gaseous InBr3(NHMe2), name: tribromo(dimethylamine)indium; binary-encounter-Bethe (BEB) theory on Hartree-Fock orbitals with an ωB97M-V threshold (remark: this method missed its lab check); peak total electron-impact ionization cross section 23.0 Å²
gaseous PbBr2, name: lead dibromide; binary-encounter-Bethe (BEB) theory on Hartree-Fock orbitals with an ωB97M-V threshold (remark: this method missed its lab check; too low, as an outer core shell is left out); peak total electron-impact ionization cross section 12.5 Å²